Calculated properties

Sc₄Mg₃Ag₃ (P6₃/mmc) / r2SCAN / density: 4.52 g/cm³ / energy above competing phases: 73 meV/atom / cohesive energy: 3.09 eV/atom / states at Fermi level: 0.99 per eV per atom
Gd2Zr2O7 (Fd-3m) / r2SCAN / density: 6.85 g/cm³ / energy above competing phases: 19 meV/atom / cohesive energy: 7.32 eV/atom
La₂SnO₄ (P2₁/c) / r2SCAN+rVV10 / net magnetic moment: 0.00 μB/atom
Ti₇B₃ (C2/m) / r2SCAN / net magnetic moment: 0.00 μB/atom
(211)-oriented NaYAu₂As₂ surface (Pnnm) / r2SCAN+rVV10 / surface energy: 0.88 J/m2
CaZr₅C₃ (P3̄) / r2SCAN (remark: the magnetic order is undecided) / net magnetic moment: 0.02 μB/atom
MnIr₃ (Pm3̄m) / r2SCAN / calculated band gap: 0.00 eV
(101̄3)-oriented La₂BiS surface (P6₃/mmc) / r2SCAN / surface energy: 0.79 J/m2